Computed values

amorphous Si84Zr16 oxynitride with 80% N was studied in r2SCAN with HSE06's shift (remark: a learned potential made the glass), where its calculated Tauc gap equals 3.64 eV and its refractive index at 633 nm equals 2.086.

Si₀.₇₈B₀.₂₂O₀.₄₂N₀.₉₈ glass was studied in r2SCAN with HSE06's shift (remark: a learned potential made the glass), where its calculated Tauc gap equals 4.65 eV and its refractive index at 633 nm equals 1.882.

PbO-BaO-Bi₂O₃ glass (46.2 mol% BaO and 2.6 mol% Bi₂O₃, balance PbO) was studied in r2SCAN with HSE06's shift (remark: a learned potential made the glass), where its calculated Tauc gap equals 2.51 eV and its refractive index at 633 nm equals 2.223.

amorphous Si66Al34 oxide was studied in r2SCAN with HSE06's shift (remark: a learned potential made the glass), where its calculated Tauc gap equals 6.35 eV and its refractive index at 633 nm equals 1.500.

ZrO₂-Bi₂O₃-TiO₂ glass (25.6 mol% TiO₂ and 16.3 mol% Bi₂O₃, balance ZrO₂) was studied in r2SCAN with HSE06's shift (remark: a learned potential made the glass), where its calculated Tauc gap equals 3.96 eV and its refractive index at 633 nm equals 2.297.

Within r2SCAN with HSE06's shift, GeO₂-PbO-HfO₂ glass (37 mol% PbO and 13 mol% HfO₂, balance GeO₂) (remark: a learned potential made the glass) is found to have a calculated Tauc gap of 3.92 eV and a refractive index at 633 nm of 1.982.

Within r2SCAN with HSE06's shift, B₂O₃-SiO₂-Li₂O glass (31.6 mol% B₂O₃ and 18.8 mol% Li₂O, balance SiO₂) (remark: a learned potential made the glass) is found to have a calculated Tauc gap of 7.22 eV and a refractive index at 633 nm of 1.512.

Within r2SCAN with HSE06's shift, S₃₉Te₃₄Ge₂₀As₇ glass (remark: a learned potential made the glass; this method failed a lab check: Tauc gap, between like materials) is found to have a calculated Tauc gap of 1.11 eV.

Within r2SCAN with HSE06's shift, La₂O₃-Nb₂O₅-ZrO₂ glass (38.9 mol% Nb₂O₅ and 14.8 mol% ZrO₂, balance La₂O₃) (remark: a learned potential made the glass) is found to have a calculated Tauc gap of 4.64 eV and a refractive index at 633 nm of 2.115.

Within r2SCAN with HSE06's shift, Si₀.₅₃B₀.₄₇O₁.₂₄N₀.₃₅ glass (remark: a learned potential made the glass) is found to have a calculated Tauc gap of 5.16 eV and a refractive index at 633 nm of 1.563.

Within r2SCAN with HSE06's shift, ZnO-WO₃-GeO₂ glass (20 mol% WO₃ and 17 mol% GeO₂, balance ZnO) (remark: a learned potential made the glass) is found to have a calculated Tauc gap of 4.15 eV and a refractive index at 633 nm of 1.924.

PbO-doped GeO₂ glass (16 mol% PbO) was studied in r2SCAN with HSE06's shift (remark: a learned potential made the glass), where its calculated Tauc gap equals 4.34 eV and its refractive index at 633 nm equals 1.797.

SiO₂-B₂O₃-Al₂O₃ glass (13.9 mol% B₂O₃ and 12.7 mol% Al₂O₃, balance SiO₂) was studied in r2SCAN with HSE06's shift (remark: a learned potential made the glass), where its calculated Tauc gap equals 7.24 eV and its refractive index at 633 nm equals 1.472.

Ge₀.₃Te₀.₅S₀.₂ glass was studied in r2SCAN with HSE06's shift (remark: a learned potential made the glass; this method failed a lab check: Tauc gap, between like materials), where its calculated Tauc gap equals 0.788 eV.

Within r2SCAN with HSE06's shift, HfO₂-SiO₂-BaO glass (28 mol% SiO₂ and 20 mol% BaO, balance HfO₂) (remark: a learned potential made the glass) is found to have a calculated Tauc gap of 5.83 eV and a refractive index at 633 nm of 1.847.

Within r2SCAN with HSE06's shift, amorphous Sn62Ge30In8 oxide (remark: a learned potential made the glass) is found to have a calculated Tauc gap of 2.50 eV and a refractive index at 633 nm of 2.005.

Within r2SCAN with HSE06's shift, La₀.₅Zr₀.₅O₁.₀₇N₀.₄₆ glass (remark: a learned potential made the glass) is found to have a calculated Tauc gap of 3.37 eV and a refractive index at 633 nm of 2.329.

Within r2SCAN with HSE06's shift, Se₅₀Sb₃₂Te₁₂Ge₆ glass (remark: a learned potential made the glass; this method failed a lab check: Tauc gap, between like materials) is found to have a calculated Tauc gap of 1.28 eV.

Within r2SCAN with HSE06's shift, Ge₀.₃As₀.₂Sb₀.₂Te₀.₃ glass (remark: a learned potential made the glass; this method failed a lab check: Tauc gap, between like materials) is found to have a calculated Tauc gap of 0.378 eV.

Within r2SCAN with HSE06's shift, Te₅₀S₂₈Si₂₂ glass (remark: a learned potential made the glass; this method failed a lab check: Tauc gap, between like materials) is found to have a calculated Tauc gap of 0.905 eV.

amorphous Ge26Ag7Te43Se24 was studied in r2SCAN with HSE06's shift (remark: a learned potential made the glass; this method failed a lab check: Tauc gap, between like materials), where its calculated Tauc gap equals 0.451 eV.

Te₆₉Si₃₁ glass was studied in r2SCAN with HSE06's shift (remark: a learned potential made the glass; this method failed a lab check: Tauc gap, between like materials), where its calculated Tauc gap equals 1.17 eV.

Si₀.₈Zr₀.₀₉B₀.₀₆Ca₀.₀₅O₀.₃₅N₁.₀₅ glass was studied in r2SCAN with HSE06's shift (remark: a learned potential made the glass), where its calculated Tauc gap equals 3.60 eV and its refractive index at 633 nm equals 1.972.

Ge₅₀S₄₂Si₈ glass was studied in r2SCAN with HSE06's shift (remark: a learned potential made the glass; this method failed a lab check: Tauc gap, between like materials), where its calculated Tauc gap equals 0.729 eV.

Te₄₉Se₄₀Si₆Ge₅ glass was studied in r2SCAN with HSE06's shift (remark: a learned potential made the glass; this method failed a lab check: Tauc gap, between like materials), where its calculated Tauc gap equals 0.804 eV.

S₃₈Ge₃₂Te₁₈P₁₂ glass was studied in r2SCAN with HSE06's shift (remark: a learned potential made the glass; this method failed a lab check: Tauc gap, between like materials), where its calculated Tauc gap equals 1.06 eV.

SiO₂-K₂O-B₂O₃-Na₂O glass (19.5 mol% K₂O, 5.2 mol% B₂O₃ and 5.2 mol% Na₂O, balance SiO₂) was studied in r2SCAN with HSE06's shift (remark: a learned potential made the glass), where its calculated Tauc gap equals 5.82 eV and its refractive index at 633 nm equals 1.465.

amorphous Si68Al19Zr13 oxynitride with 40% N was studied in r2SCAN with HSE06's shift (remark: a learned potential made the glass), where its calculated Tauc gap equals 3.95 eV and its refractive index at 633 nm equals 1.854.

Within r2SCAN with HSE06's shift, amorphous Zn54Ge30W16 oxide (remark: a learned potential made the glass) is found to have a calculated Tauc gap of 3.71 eV and a refractive index at 633 nm of 1.910.

Si₀.₇Al₀.₃O₁.₂₁N₀.₄₃ glass was studied in r2SCAN with HSE06's shift (remark: a learned potential made the glass), where its calculated Tauc gap equals 5.65 eV and its refractive index at 633 nm equals 1.675.

Si₀.₇₉Al₀.₁₃Y₀.₀₈O₀.₇₆N₀.₇₆ glass was studied in r2SCAN with HSE06's shift (remark: a learned potential made the glass), where its calculated Tauc gap equals 4.99 eV and its refractive index at 633 nm equals 1.821.

Within r2SCAN with HSE06's shift, Hf₀.₆₂La₀.₃₈O₀.₇₂N₀.₇₂ glass (remark: a learned potential made the glass) is found to have a calculated Tauc gap of 3.30 eV and a refractive index at 633 nm of 2.418.